Q: What does r²SCAN give for orthorhombic CuFeTeS (space group I2₁2₁2₁, no. 24)?
A: The mean atomic volume is 21.7 Å3/atom.

Task: estimate the r²SCAN result for trigonal Cs₂Al₂Sb₂O₇ (space group P3̄m1, no. 164).
Answer: mean atomic volume 18.8 Å3/atom